DFT results

With PBEsol, we obtain for In3N2As (P3m1) a N(E) within ~0.2 eV of EF of 0.165 states/eV per atom. Calculations on AlWCN (P3m1) with LAK yield a N(E) within ~0.2 eV of EF of 0.228 states/eV per atom and an average electron speed at the Fermi level of 4.151 10⁵ m/s. With PBEsol, we obtain for PtO2 (P42/mnm) (using the SnO2 cell parameters) a N(E) within ~0.2 eV of EF of 0.686 states/eV per atom. With PBEsol, we obtain for beta1-Cu3Al ((001) plane strained biaxially by +2.4%, remaining dimensions unchanged) a N(E) within ~0.2 eV of EF of 0.273 states/eV per atom, an average electron speed at the Fermi level of 11.69 10⁵ m/s, a Drude plasma energy ħω_p averaged over directions of 8.976 eV, an ωp (basal plane) of 8.985 eV, a c-axis unscreened plasma energy of 8.958 eV and an orientation-averaged ρλ product of 7.273 10⁻¹⁶ Ω m². With r2SCAN, we obtain for C15 SrIr2 a N(E) within ~0.2 eV of EF of 0.954 states/eV per atom. Calculations on alpha-Ta2C (P-3m1) (under biaxial strain of -3.6% in the (0001) plane) with PBEsol yield a N(E) within ~0.2 eV of EF of 0.216 states/eV per atom, a Drude plasma energy ħω_p averaged over directions of 3.674 eV, an ωp (basal plane) of 3.694 eV, a c-axis unscreened plasma energy of 3.634 eV, an orientation-averaged ρλ product of 22.75 10⁻¹⁶ Ω m² and a product of resistivity and electron mean free path in the ab plane of 22.30 10⁻¹⁶ Ω m². With LDA, we obtain for D022 TiAl3 ((001) plane strained biaxially by +1.5%, remaining dimensions unchanged) a N(E) within ~0.2 eV of EF of 0.461 states/eV per atom, an average electron speed at the Fermi level of 4.372 10⁵ m/s, an E(ε) − E(0) of 6.294 meV atom⁻¹ and an average of the two in-plane principal stresses (tension taken as positive) of 4.252 GPa. Calculations on AlB2-type NbB2 with r2SCAN yield a N(E) within ~0.2 eV of EF of 0.327 states/eV per atom, an average electron speed at the Fermi level of 8.532 10⁵ m/s, a modulus of rigidity (Hill average) of 212.2 GPa, a Hill Young's modulus EH of 513.8 GPa, an elastic stiffness c11 of 610.4 GPa and an elastic stiffness c12 of 120.3 GPa. Measurements on it find a Young's modulus of 637 GPa (298 K). With rev-vdW-DF2, we obtain for Sc3InB (Pm-3m) (using the Sc3InN cell parameters) a N(E) within ~0.2 eV of EF of 0.927 states/eV per atom. With PBE, we obtain for CaAl2Si2 (P-3m1) a N(E) within ~0.2 eV of EF of 0.137 states/eV per atom. Calculations on MoTa2C3 (P-3m1) with rev-vdW-DF2 yield a N(E) within ~0.2 eV of EF of 0.402 states/eV per atom. With WC, we obtain for Ti2AlN (P63/mmc) (+2.4% biaxial strain in the (0001) plane, other dimensions held) a N(E) within ~0.2 eV of EF of 0.494 states/eV per atom, an E(ε) − E(0) of 17.03 meV atom⁻¹ and an average of the two in-plane principal stresses (tension taken as positive) of 8.617 GPa.